B3LYP-D4/C-PCM gives INT2 of the aqueous acid hydrolysis of the Si–O bond in the Si(OH)2F–OSi(OH)3 cluster (SiO2 model) with H3O⁺ (1 further explicit water, etchant at 1 mol/L, associative path; at this point: adduct) a length of the Si–O bond to the leaving group of 1.922 Å.

B3LYP-D4/C-PCM gives the first intermediate in the aqueous cleavage of the Si-O bond of SiF3-OGa(OH)2(H2O) (a cluster model of a silicate of Ga) by acid hydrolysis with H3O⁺ (3 further explicit waters, etchant at 1 mol/L, associative path; at this point: adduct) a length of the Si–O bond to the leaving group of 1.595 Å.

B3LYP-D4/C-PCM predicts that the second transition state in the aqueous cleavage of the Si-O bond of Si(OH)3-OH by F⁻ (6 further explicit waters, etchant at 1 mol/L, associative path; at this point: Si-O breaks and 2 H transfers) has a length of the Si–O bond to the leaving group of 2.118 Å and an imaginary frequency magnitude of 172 cm-1.

B3LYP-D4/C-PCM gives TS4 for the aqueous cleavage of the Si-O bond in the Si(OSiH3)F2-OSiH3 cluster model of SiO2 by F⁻ (6 further explicit waters, etchant at 1 mol/L, associative path; at this point: H transfer) a length of the Si–O bond to the leaving group of 1.857 Å and an imaginary frequency magnitude of 572 cm-1.

B3LYP-D4/C-PCM gives the first transition state in the aqueous cleavage of the Si-O bond of Si(CH2OH)(OH)2-OSiH3 (a cluster model of a low-k film or a silane's monolayer) by F⁻ (3 further explicit waters, etchant at 1 mol/L, associative path; at this point: Si-F forms) a length of the Si–O bond to the leaving group of 1.683 Å, an imaginary frequency magnitude of 145 cm-1, an incipient Si–F bond length of 2.177 Å and a forming bond–leaving group bond angle of 176 °.

B3LYP-D4/C-PCM predicts that the second intermediate in the aqueous cleavage of the Si-O bond of Si(OH)3-OH by water (helped by H2SO4) (3 further explicit waters, etchant at 1 mol/L, its parts already together, associative path; at this point: adduct) has a length of the Si–O bond to the leaving group of 1.984 Å.

ωB97X-D3(BJ) gives the first-order saddle point on the gas-phase protolysis pathway from SiH(OCH3)3 + H2 to SiH2(OCH3)2 + CH3OH (singlet path) a breaking Si–O bond length of 1.85 Å, a Mayer bond order of the breaking Si–O bond of 0.64, a hydrogen–hydrogen separation in the breaking bond of 1.14 Å, a Mayer bond order (MBO) of the H–H bond being broken of 0.38, a d(Si–H) of the forming bond of 1.81 Å and a Mayer bond order of the incipient Si···H bond of 0.49.

B3LYP-D4/C-PCM gives the second transition state for hydrolysis of the Si–O bond in the SiO2 cluster model Si(OH)2F-OSiH3 in water (4 further explicit waters, in pure water, associative path; at this point: H transfer) a length of the Si–O bond to the leaving group of 1.663 Å and an imaginary frequency magnitude of 477 cm-1.

B3LYP-D4/C-PCM predicts that the first activated complex formed when an aqueous HF2⁻ ion breaks the silicon–oxygen bond of the SiO2 model compound Si(OH)2F-OSi(OH)3 (2 further explicit waters, etchant at 1 mol/L, associative path; at this point: Si-F forms) has a length of the Si–O bond to the leaving group of 1.626 Å, an imaginary frequency magnitude of 178 cm-1, an incipient Si–F bond length of 2.264 Å and a forming bond–leaving group bond angle of 84 °.

B3LYP-D4/C-PCM predicts that the second transition state in the aqueous cleavage of the Si-O bond of Si(OH)-O at a bridgehead of the cage Si(OSiH2O)3SiH (a cluster model of SiO2) by water (helped by H3PO4) (3 further explicit waters, etchant at 1 mol/L, associative path; at this point: Si-O breaks and H transfer) has a length of the Si–O bond to the leaving group of 1.913 Å and an imaginary frequency magnitude of 550 cm-1.